DFT results

* Nb4Co3RuAl2 (C2): PET-OMat-S (machine-learned potential) (remark: doubtful: the cell and its end members may not have kept one structure) energy relative to the composition-weighted average of Nb<sub>2</sub>Co<sub>2</sub>Al and Nb<sub>2</sub>Ru<sub>2</sub>Al in their Immm forms 4.338 meV/atom